r2SCAN + SOC predicts that orthorhombic Ga2Ca5P6 [Pbam] has a spin splitting of the valence band of 0.00 meV, a linear-in-k valence-band spin-splitting parameter of 0.00 eV Å, a CB spin splitting of 0.00 meV and a conduction-band spin-splitting coefficient α of 0.00 eV Å.
r2SCAN + SOC predicts that monoclinic MoMg3N4 [C2/m] has a spin splitting of the valence band of 0.00 meV, a linear-in-k valence-band spin-splitting parameter of 0.00 eV Å, a CB spin splitting of 0.00 meV and a conduction-band spin-splitting coefficient α of 0.00 eV Å.
r2SCAN + SOC predicts that BaBS3 [P1] has a spin splitting of the valence band of 0.00 meV and a CB spin splitting of 0.00 meV.
r2SCAN + SOC gives pyrargyrite silver thioantimonite a spin splitting of the valence band of 0.00 meV, a CB spin splitting of 7 meV and a conduction-band spin-splitting coefficient α of 0.30 eV Å.
r2SCAN + SOC predicts that triclinic C20H24N2O6 [P-1] has a spin splitting of the valence band of 0.00 meV, a linear-in-k valence-band spin-splitting parameter of 0.00 eV Å, a CB spin splitting of 0.00 meV and a conduction-band spin-splitting coefficient α of 0.00 eV Å.
r2SCAN + SOC gives monoclinic Na5B2P3O13 [P2_1] a spin splitting of the valence band of 0.00 meV and a CB spin splitting of 0.00 meV.
r2SCAN + SOC gives orthorhombic CrMg2SrN4 [Pmn2_1] a spin splitting of the valence band of 0.00 meV and a CB spin splitting of 0.00 meV.
r2SCAN + SOC gives triclinic InTlAs2O7 [P-1] a spin splitting of the valence band of 0.00 meV, a linear-in-k valence-band spin-splitting parameter of 0.00 eV Å, a CB spin splitting of 0.00 meV and a conduction-band spin-splitting coefficient α of 0.00 eV Å.
r2SCAN + SOC predicts that monoclinic CsAsSe3 [P2_1] has a spin splitting of the valence band of 100 meV and a CB spin splitting of 43 meV.
r2SCAN + SOC predicts that tetragonal CaKCsI4 [I4mm] has a spin splitting of the valence band of 8 meV, a linear-in-k valence-band spin-splitting parameter of 0.09 eV Å and a CB spin splitting of 0.00 meV.
r2SCAN + SOC predicts that monoclinic AuTeO4 [C2/m] has a spin splitting of the valence band of 0.00 meV, a linear-in-k valence-band spin-splitting parameter of 0.00 eV Å, a CB spin splitting of 0.00 meV and a conduction-band spin-splitting coefficient α of 0.00 eV Å.
r2SCAN + SOC predicts that monoclinic C5H11NO2S [C2/c] has a spin splitting of the valence band of 0.00 meV, a linear-in-k valence-band spin-splitting parameter of 0.00 eV Å, a CB spin splitting of 0.00 meV and a conduction-band spin-splitting coefficient α of 0.00 eV Å.
r2SCAN + SOC predicts that Cs2Ge2Se5 [C2/c] has a spin splitting of the valence band of 0.00 meV, a linear-in-k valence-band spin-splitting parameter of 0.00 eV Å, a CB spin splitting of 0.00 meV and a conduction-band spin-splitting coefficient α of 0.00 eV Å.
r2SCAN + SOC gives YbCl2 [Pbca] a spin splitting of the valence band of 0.00 meV, a linear-in-k valence-band spin-splitting parameter of 0.00 eV Å, a CB spin splitting of 0.00 meV and a conduction-band spin-splitting coefficient α of 0.00 eV Å.
r2SCAN + SOC predicts that tetragonal phosphorus pentafluoride (PF5) [I4/m] has a spin splitting of the valence band of 0.00 meV, a linear-in-k valence-band spin-splitting parameter of 0.00 eV Å, a CB spin splitting of 0.00 meV and a conduction-band spin-splitting coefficient α of 0.00 eV Å.
r2SCAN + SOC predicts that monoclinic CrAcO4Br [C2/m] has a spin splitting of the valence band of 0.00 meV, a linear-in-k valence-band spin-splitting parameter of 0.00 eV Å, a CB spin splitting of 0.00 meV and a conduction-band spin-splitting coefficient α of 0.00 eV Å.
r2SCAN + SOC gives monoclinic C5H6ClN3 [P2_1/c] a spin splitting of the valence band of 0.00 meV, a linear-in-k valence-band spin-splitting parameter of 0.00 eV Å, a CB spin splitting of 0.00 meV and a conduction-band spin-splitting coefficient α of 0.00 eV Å.
r2SCAN + SOC gives monoclinic germanium(IV) sulfate (Ge(SO4)2) [C2/c] a spin splitting of the valence band of 0.00 meV, a linear-in-k valence-band spin-splitting parameter of 0.00 eV Å, a CB spin splitting of 0.00 meV and a conduction-band spin-splitting coefficient α of 0.00 eV Å.
r2SCAN + SOC predicts that triclinic C14H10O10 [P-1] has a spin splitting of the valence band of 0.00 meV, a linear-in-k valence-band spin-splitting parameter of 0.00 eV Å, a CB spin splitting of 0.00 meV and a conduction-band spin-splitting coefficient α of 0.00 eV Å.
r2SCAN + SOC gives trigonal RbCsTeF6 [P3] a spin splitting of the valence band of 3 meV and a CB spin splitting of 110 meV.
r2SCAN + SOC gives tetragonal AlAuAt4 [I-4] a spin splitting of the valence band of 2 meV, a linear-in-k valence-band spin-splitting parameter of 0.10 eV Å, a CB spin splitting of 12 meV and a conduction-band spin-splitting coefficient α of 0.58 eV Å.
r2SCAN + SOC gives monoclinic Ge2ON2 [Cc] a spin splitting of the valence band of 0.00 meV and a CB spin splitting of 0.00 meV.
r2SCAN + SOC gives trigonal GaInGeF6 [P3m1] a spin splitting of the valence band of 2 meV and a CB spin splitting of 18 meV.
r2SCAN + SOC predicts that monoclinic InBr2F [C2/m] has a spin splitting of the valence band of 0.00 meV, a linear-in-k valence-band spin-splitting parameter of 0.00 eV Å, a CB spin splitting of 0.00 meV and a conduction-band spin-splitting coefficient α of 0.00 eV Å.